Calculated properties

Task: estimate the r²SCAN result for an O atom (bonded to 1 In, 1 Ga and 2 Zn; 2.64 Å from the defect) at an O vacancy holding one H (charge -1; as H on metal; the missing O was bonded to 3 In and 1 Zn; nearest metals In at 2.0 Å, Zn at 2.4 Å, In at 2.4 Å, In at 2.5 Å and Zn at 2.9 Å) in amorphous In-Ga-Zn oxide (In:Ga:Zn = 2:1:3) (remark: such values missed their lab check; a learned potential made the glass; metals trap two of the electrons, and in HSE06 such forms are almost never as stable as charge +1; includes a lasting rearrangement of the glass).
Answer: oxygen-17 quadrupolar coupling C_Q 1.53 MHz and electric field gradient asymmetry parameter 0.89

Q: What does r²SCAN give for a defect pair of a magnesium monovacancy and a scandium dopant on a magnesium site in B1 MgO (charge -1, atom: O with 4 Mg at 2.00 to 2.11 Å and 1 Sc at 2.03 Å, 2.0 Å from the defect)?
A: The ground-state q_Bader(O) is -1.55 e and the Bader charge difference Δq of O (defective minus pristine crystal) is 0.12 e.